BLYP predicts that orthorhombic Nb<sub>3</sub>W<sub>5</sub> in Pmm2, #25 (remark: doubtful: it includes the strain energy of another functional's geometry) has a ΔH<sub>f</sub> of 0.09 eV atom⁻¹. PET-OMAD-S (machine-learned potential) gives orthorhombic BaCa<sub>3</sub>ZnAg in Imm2, #44 a ΔH<sub>f</sub> of -0.14 eV atom⁻¹. DFT (PBEsol) gives orthorhombic In<sub>5</sub>P<sub>4</sub>Sb in Imm2, #44 a ΔH<sub>f</sub> of -0.16 eV atom⁻¹. TM predicts that tetragonal Hf<sub>2</sub>RhAu<sub>3</sub> in P4mm, #99 has a ΔH<sub>f</sub> of -0.65 eV atom⁻¹.